DFT results

With HSE06 on r2SCAN geometries, we obtain for an O atom (bonded to 1 In and 3 Zn; 2.61 Å from the defect) at an O vacancy holding two H (charge +2; as one H on metal and a hydroxyl; the missing O was bonded to 2 In, 1 Ga and 1 Zn; nearest metals Ga at 1.9 Å, Zn at 2.1 Å, In at 2.3 Å, In at 2.5 Å and Zn at 3.3 Å) in amorphous InGaZnO4 generated with a cooling rate of 3 K/ps (remark: such values missed their lab check; a learned potential made the glass) an electric quadrupole coupling constant C_Q of the O-17 nucleus of -2.21 MHz.